First-principles data

trigonal PdNa₂C₂ (space group P3̄m1, No. 164) was studied in PET-MAD-S 1.6+D3(BJ) (machine-learned potential), where its volume equals 17.3 Å³/atom. Within DFT (LDA), the (112̄0) surface plane of trigonal GeSi₃C₃Sn (space group P3m1, No. 156) (5.0 Å thin film) (remark: doubtful) is found to have a D(E) averaged from about 0.2 eV below to about 0.2 eV above E_F of 0.284 states/eV per atom. Within DFT-PBE, Ga3Ge2 (space group R-3m) is found to have an E_f of 0.14 eV per atom. The neutral Hf vacancy (VHf) in trigonal SnHf₃Se₈ (space group P3̄m1, No. 164) (relative to the pure elements, supercell of 36 atoms) was studied in r2SCAN+D3(BJ), where its E_f equals 8.22 eV. The (010) surface plane of orthorhombic VTiSi₄ (space group Amm2, No. 38) (5.2 Å thin film) was studied in DFT-PBEsol, where its calculated E_g equals 0.00 eV. The (112̄0) surface plane of rhombohedral AlIn₄P₃As₂ (space group R3m, No. 160) (6.2 Å thin film) was studied in DFT (LDA), where its electron affinity χ equals 4.94 eV. Within r2SCAN0+D4, a neutral Cd vacancy (site 1 of 2) in MgCdZnO3 (space group P3m1) (36-atom cell) (remark: doubtful) is found to have a calculated largest E_g near the Fermi energy of 1.241 eV. The neutral Li vacancy (VLi) in hexagonal Hg₃Li (space group P6₃/mmc, No. 194) (biaxially strained by +1.2% in the (0001) plane, supercell of 24 atoms, mercury-rich) was studied in DFT (r2SCAN), where its E_f equals 0.19 eV. In experiments on Mn3O4 (I41/amd), the ordered moment is 3.64 μB (hausmannite, for Mn, 4.7 K, octahedral B site). hausmannite (Mn₃O₄) was studied in DFT (r2SCAN) (remark: not the ground state), where its maximum site-projected spin moment equals 4.427 μB. Within PET-MAD-S 1.6 (machine-learned potential), the (0001) surface plane of hexagonal AuMg₃ (space group P6₃/mmc, No. 194) (4.3 Å thin film) is found to have an E_surf of 0.91 J/m2. Within DFT-PBEsol, a two-dimensional (2D) nanosheet of 2H-MoTe₂ (space group P6₃/mmc, No. 194) (1-layer-thick film) is found to have a hole conductivity effective mass (directional harmonic mean) of 0.693 m_e. HfZrTa2Nb2V2C8 (space group R3m) was studied in SevenNet-0 (machine-learned potential), where its incompressibility equals 281 GPa. The (112̄0) surface plane of rhombohedral Si₂CGe (space group R3m, No. 160) (10.0 Å thin film) was studied in PBE+rVV10L, where its calculated E_g equals 0.00 eV. tetragonal NiCoFe₂ (space group I4̄m2, No. 119) was studied in PET-OMat-S (machine-learned potential), where its second-order elastic constant C44 equals 88.13 GPa and its Poisson's ratio from the Hill-averaged bulk and shear moduli equals 0.381. Cr3Si-type AlNb₃ was studied in rev-vdW-DF2, where its volume equals 17.5 Å³/atom. Within PET-OMat-S (machine-learned potential), Co4AlGa3 (space group Im-3m) is found to have an incompressibility of 173 GPa. The (100) surface plane of monoclinic ZnCd₂S₃ (space group C2, No. 5) (6.0 Å thin film) was studied in DFT-PBEsol, where its VBM depth below vacuum equals 5.95 eV. CsRbSnBr2I4 (space group Cm) was studied in DFT-PBE, where its calculated E_g equals 0.70 eV. The (001) surface of ZnP2O6 (space group C2/c) (9.5 Å film) was studied in PBE0@PBE, where its VBM depth below vacuum equals 9.05 eV. orthorhombic NiPdCoMn (space group Pmm2, No. 25) was studied in DFT-PBEsol, where its a-axis lattice constant equals 2.636 Å, its cell length b equals 3.558 Å, its unit-cell edge length c equals 5.202 Å, its mass per unit volume equals 9.496 g/cm3, its average distance from each atom to its closest neighbor equals 2.461 Å and its closest atom–atom distance equals 2.413 Å. Within PET-MAD-S 1.6+D3(BJ) (machine-learned potential), the (100) surface plane of tetragonal In₅As₄Sb (space group I4̄m2, No. 119) (8.8 Å thin film) is found to have an E_surf of 0.66 J/m2. The (101̄0) surface plane of rhombohedral FeNi (space group R3̄m, No. 166) (3.6 Å thin film) was studied in DFT-PBEsol, where its D(E) averaged from about 0.2 eV below to about 0.2 eV above E_F equals 1.193 states/eV per atom, its spin polarisation in the vicinity of the Fermi level equals -70.47 % and its maximum site-projected spin moment equals 2.847 μB. Within DFT-PBEsol, a two-dimensional (2D) nanosheet of rhombohedral GeSe (space group R3m, No. 160) (1-layer-thick film) (remark: doubtful: it includes the strain energy of another functional's geometry) is found to have an E_f of -0.11 eV per atom. monoclinic Sb₄S₃Se₃ (space group P2₁/m, No. 11) was studied in RPBE (remark: doubtful: it includes the strain energy of another functional's geometry), where its E_f equals -0.18 eV per atom.